First-principles data

Calculations on Li4Ni3Fe3Sn2O16 (Cm) with r2SCAN+U yield an average net Bader charge per Li atom of 0.89 e, an average net Bader charge per Ni atom of 1.49 e, an average net Bader charge per Fe atom of 1.94 e, an average net Bader charge per Sn atom of 2.56 e and an average net Bader charge per O atom of -1.19 e. Calculations on Cu2Pt5Rh (Pbam, orthorhombic) with r2SCAN yield an average net Bader charge per Rh atom of 0.12 e, an average net Bader charge per Pt atom of -0.22 e and an average net Bader charge per Cu atom of 0.48 e. With r2SCAN, we obtain for Mn5P4 (I4/m, tetragonal) an average net Bader charge per Mn atom of 0.79 e and an average net Bader charge per P atom of -0.99 e. Calculations on MoCs2SCl5 (I4mm, tetragonal) with r2SCAN+U+rVV10 yield an average net Bader charge per Cs atom of 0.87 e, an average net Bader charge per Mo atom of 1.96 e, an average net Bader charge per S atom of -0.49 e and an average net Bader charge per Cl atom of -0.64 e. Calculations on ordered Sn0.5Ge0.5 (F-43m, cubic) with r2SCAN yield an average net Bader charge per Sn atom of 0.37 e and an average net Bader charge per Ge atom of -0.37 e. Calculations on PbCdLi2 (F-43m, cubic) with r2SCAN yield an average net Bader charge per Li atom of 0.87 e, an average net Bader charge per Cd atom of -0.45 e and an average net Bader charge per Pb atom of -1.29 e. With r2SCAN+rVV10, we obtain for Na4GaBr5 (C2/m) an average net Bader charge per Na atom of 0.87 e, an average net Bader charge per Ga atom of 0.65 e and an average net Bader charge per Br atom of -0.83 e. Calculations on Zn3Ni2Zr3 (P-62m, hexagonal) with r2SCAN yield an average net Bader charge per Zr atom of 1.48 e, an average net Bader charge per Ni atom of -1.34 e and an average net Bader charge per Zn atom of -0.58 e. Calculations on RhNb5Ta6 (Immm, orthorhombic) with r2SCAN yield an average net Bader charge per Ta atom of 0.16 e, an average net Bader charge per Nb atom of 0.12 e and an average net Bader charge per Rh atom of -1.52 e. Calculations on Th(SO4)2·9H2O (P2_1/m, monoclinic) with r2SCAN+rVV10 yield an average net Bader charge per Th atom of 3.03 e, an average net Bader charge per H atom of 0.64 e, an average net Bader charge per S atom of 4.09 e and an average net Bader charge per O atom of -1.34 e. Calculations on Mg8Au3Bi2 (Cmmm) with r2SCAN yield an average net Bader charge per Mg atom of 1.53 e, an average net Bader charge per Au atom of -2.53 e and an average net Bader charge per Bi atom of -2.32 e. With r2SCAN, we obtain for Li2MgHfO4 (I-4m2) an average net Bader charge per Li atom of 0.90 e, an average net Bader charge per Mg atom of 1.75 e, an average net Bader charge per Hf atom of 2.66 e and an average net Bader charge per O atom of -1.55 e.